## Mg4CdZnO6 (space group P-3m1)
PET-OMat-S (machine-learned potential) results
mean atomic volume: 10.4 Å³ per atom

## ZnAl2GeN4 (space group I-42m, No. 121)
PET-MAD-S 1.6 (machine-learned potential) results
mean atomic volume: 10.9 Å³ per atom